{"formula": "Ge3HfPt3Sc2", "sg": "Amm2, no. 38", "xc": "r2SCAN", "magnitude of CQ(Hf) [MHz]": 267, "highest pure quadrupole resonance frequency of hafnium [MHz]": 54.9}
{"formula": "bilayer with tin monosulfide on top of bismuth triiodide", "xc": "r²SCAN+rVV10", "interface dipole Δ [eV]": -0.006}
{"formula": "CrGaRh2", "sg": "P4/mmm, no. 123", "xc": "r²SCAN + SOC", "orbital contribution to the Cr magnetic moment with spins oriented along the c axis [μ_B]": 0.005, "m_orb(Cr) for M ∥ a [μ_B]": 0.006}
{"formula": "AgCaO8W2", "sg": "P-1, no. 2", "xc": "r²SCAN shifted to the HSE06 gap", "refractive index at 589 nm": 1.91}
{"formula": "GeSc2Te4", "sg": "C2/m, no. 12", "xc": "HSE06 + SOC", "Seebeck coeff. (intrinsic, 2nd most conductive direction, 300 K) [μV/K]": -415}
{"formula": "Mg3O4Zn", "sg": "Cm, no. 8", "xc": "r2SCAN", "Mg RMS displacement per axis at 298 K [angstrom]": 0.077, "Zn RMS displacement per axis at 298 K [angstrom]": 0.080, "O RMS displacement per axis at 298 K [angstrom]": 0.078}
{"formula": "Ba2SrWO6", "sg": "R-3", "case": "Nb on W's site, in the growth that favours it most", "xc": "r²SCAN with HSE06 band edges", "remark": "further charges may be stable", "E_form at the VBM (q = -1) [eV]": 2.18}
{"formula": "AuPdSr2", "sg": "P21/m, no. 11", "case": "197Au Mössbauer resonance", "xc": "r2SCAN", "quadrupole splitting ΔEQ of Au [mm/s]": 2.00, "Vzz(Au) [×10²¹ V/m²]": 18.3, "EFG asymmetry parameter η at the Au site": 0.44}
{"formula": "AuBa8Mg2", "sg": "C2/m, no. 12", "case": "197Au Mössbauer resonance", "xc": "r2SCAN", "quadrupole splitting ΔEQ of Au [mm/s]": -1.40, "Vzz(Au) [×10²¹ V/m²]": -12.8, "EFG asymmetry parameter η at the Au site": 0.42}
{"formula": "AuCa4Zn2", "sg": "I4/mmm, no. 139", "xc": "r2SCAN", "magnitude of CQ(Au) [MHz]": 218, "highest pure quadrupole resonance frequency of gold [MHz]": 109}
{"formula": "SrSi2-type BaSi2", "xc": "r2SCAN", "Ba RMS displacement per axis at 0 K [angstrom]": 0.040, "Si RMS displacement per axis at 0 K [angstrom]": 0.053}
{"formula": "TaNbPt", "sg": "Fmm2", "xc": "r2SCAN", "Vzz(Pt) [×10²¹ V/m²]": -6.67, "EFG asymmetry parameter η at the Pt site": 0.47}
{"formula": "La2FeN3", "sg": "Immm", "xc": "r²SCAN + SOC", "m_orb(Fe) for M ∥ [−0.05 1 0] [μ_B]": 0.049}
{"formula": "A-site-ordered perovskite Cu3DyMn4O12", "xc": "r2SCAN", "Curie temperature (Tc) without the contribution of 4f moments [K]": 303, "MFA critical temperature neglecting the 4f magnetic moments [K]": 343, "Curie–Weiss temperature excluding 4f moments [K]": 343, "energy span of the magnon dispersion [meV]": 89, "magnon stiffness constant D [meV Å²]": 338, "magnetic exchange stiffness (Aex) [pJ/m]": 7.1}
{"formula": "BiLaPt", "sg": "P63mc, no. 186", "xc": "r²SCAN+rVV10", "Vzz(Pt) [×10²¹ V/m²]": 19.9, "EFG asymmetry parameter η at the Pt site": 0.00}
{"formula": "tetragonal niobium arsenide (001) on tetragonal InGaAs2 (100) [zincblende (110)]", "xc": "r²SCAN+rVV10", "interface dipole Δ [eV]": -0.32}
{"formula": "BiSb3Te6", "sg": "R3m", "xc": "r²SCAN + SOC", "remark": "The undoped crystal's own electrons and holes change the coefficient by 10 μV/K or more up to 10¹⁹ per cm³ at 300 K, up to 10¹⁹ at 600 K and up to 10²⁰ at 900 K, and the second set's often at heavier doping and lower temperature too. Those values hang on the gap, and on giving electrons and holes the same relaxation time. r2SCAN usually makes a gap too narrow. HSE06 gives these bands a gap of 0.13 eV", "relaxation-time-normalized electrical conductivity of the undoped crystal parallel to the c axis at 300 K [×10¹⁸ per Ω m s]": 0.21, "relaxation-time-normalized electrical conductivity of the undoped crystal parallel to the c axis at 600 K [×10¹⁸ per Ω m s]": 1.2, "relaxation-time-normalized electrical conductivity of the undoped crystal parallel to the c axis at 900 K [×10¹⁸ per Ω m s]": 2.5}
{"formula": "Ge2IrY", "sg": "Immm, no. 71", "case": "mobile electrons", "xc": "r²SCAN + SOC", "remark": "The undoped crystal's own electrons and holes change the coefficient by 10 μV/K or more up to 10²¹ per cm³ at 300 K, up to 10²¹ at 600 K and up to 10²¹ at 900 K, and the second set's often at heavier doping and lower temperature too. Those values hang on the overlap, and on giving electrons and holes the same relaxation time. HSE06 gives these bands no gap", "600 K Seebeck coefficient when doped to 1e+18 carriers per cubic centimeter [μV/K]": -9, "600 K Seebeck coefficient when doped to 1e+19 carriers per cubic centimeter [μV/K]": -9, "600 K Seebeck coefficient when doped to 1e+21 carriers per cubic centimeter [μV/K]": -7}
{"formula": "W2FePt", "sg": "I4/mmm", "xc": "r2SCAN", "Vzz(W) [×10²¹ V/m²]": 2.13, "Vzz(Pt) [×10²¹ V/m²]": -15.5, "EFG asymmetry parameter η at the Pt site": 0.00}
{"formula": "CrNi2Se6", "sg": "C2/m, no. 12", "xc": "r²SCAN + SOC", "orbital magnetic moment of chromium with spins along the b axis [μ_B]": -0.015, "m_orb(Ni) for M ∥ [0.76 0 1] [μ_B]": 0.004, "m_orb(Cr) for M ∥ [0.76 0 1] [μ_B]": -0.004}
{"formula": "La6CoPtAu2", "sg": "P21/c", "case": "197Au Mössbauer spectrum", "xc": "r2SCAN", "quadrupole splitting ΔEQ of Au [mm/s]": -1.48, "Vzz(Au) [×10²¹ V/m²]": -12.3, "EFG asymmetry parameter η at the Au site": 0.94}
{"formula": "amorphous silicon-nitrogen-oxygen (36.4 at.% Si, 18.2 at.% N and 45.5 at.% O)", "case": "Si-on-O antisite, average over sites", "xc": "HSE06", "remark": "this method missed its lab check in oxides; a learned potential made the glass; HSE06 spreads holes too much in silica; often inside a band", "vertical defect level above Ev, charge state +1 to +2 [eV]": -0.61, "vertical CTL (+1 → +2) depth from the CBM [eV]": 6.09, "vertical defect level above Ev, charge state 0 to -1 [eV]": 5.35, "vertical CTL (0 → -1) depth from the CBM [eV]": 0.13, "vertical defect level above Ev, charge state -1 to -2 [eV]": 5.75, "vertical CTL (-1 → -2) depth from the CBM [eV]": -0.29}
{"formula": "Cs6I5", "sg": "C2/m, no. 12", "xc": "r²SCAN+rVV10 shifted to the HSE06 gap", "computed optical absorption onset relative to Eg [eV]": 0.17, "photon energy at which the direct absorption coefficient reaches 10 μm⁻¹ [eV]": 0.82, "589 nm absorption coefficient due to k-conserving transitions [per μm]": 1.9, "theoretical maximum power conversion efficiency of a 0.5 μm thick solar cell from direct absorption [%]": 12.2}
{"formula": "O6Si2Ti", "sg": "C2/c, no. 15", "case": "Mn incorporated on the Ti sublattice, defect formation energy minimized over growth conditions", "xc": "r²SCAN with HSE06 band edges", "remark": "further charges may be stable", "E_form at the VBM (q = 0) [eV]": 0.77}